First-principles data

Q: What does r2SCAN meta-GGA give for magnesium replacing antimony (Mg_Sb) in lithium thioantimonite (Li3SbS3) in R-3 (1/4 substitution)?
A: The calculated widest gap near the Fermi level is 2.055 eV and the calculated gap between filled and empty levels is 0.093 eV.